Computed values

compound, symmetry, system, functional, net Bader charge on Zr in the ground state [e], change in Zr Bader charge relative to the perfect crystal [e]
monoclinic ZrO2, P21/c, "Ge on Zr's site next to interstitial O, charge -2, on the O site with 3 Zr at 2.05 to 2.16 Å, atom: Zr with 8 O at 2.06 to 2.48 Å, 1.9 Å from the defect", r2SCAN, 2.64, -0.03